F5K4Rb (110) surface [C2/m], 10.8 Å film
functional: HSE06
calculated band gap: 5.9 eV

Al2NTi6 [P-3m1]
functional: r²SCAN+rVV10
density of states within about 0.4 eV of the Fermi level: 0.896 states/eV per atom

half-Heusler GePtTi [F-43m], Lu substituting for Pt, 6.25% Lu
functional: HSE06
remark: doubtful: the cell's symmetry or starting geometry may have kept it from a lower structure
calculated widest gap near the Fermi level: 0.833 eV
calculated gap between filled and empty levels: 0.833 eV
net spin moment of the cell: 3 μB
largest spin moment on one atom: 0.742 μB

Ta3AlB8 [P6/mmm], Ti substituting for Ta (site 1 of 2), 1 in 12
functional: r2SCAN
lattice constant a: 3.042 Å
lattice constant c: 13.41 Å
mean distance from the doped site to its 12 nearest neighbours: 2.400 Å
change in volume per atom: -0.479 %

Ag2CoCuSn4 [P2/m], neutral Co on the Ag site (next to 2 Co and 6 Sn), 32-atom cell, from the pure elements
functional: PBEsol
formation energy: 0.0 eV

Al6CuTi [Cmmm]
functional: LDA
density of states within about 0.4 eV of the Fermi level: 0.366 states/eV per atom

AuI2Rb3 [I4/mmm], neutral interstitial H atom, 30-atom cell
functional: r²SCAN+D4
net spin moment of the cell: 1 μB
largest spin moment on one atom: 0.144 μB

Ba3SiS5 [P-43m]
functional: PBEsol+D4
hole mass (harmonic mean over directions): 0.889 m_e
shear modulus (Hill average): 15.92 GPa
Young's modulus (Hill average): 42.82 GPa
elastic constant C11: 62.37 GPa
elastic constant C12: 37.82 GPa
elastic constant C44: 18.95 GPa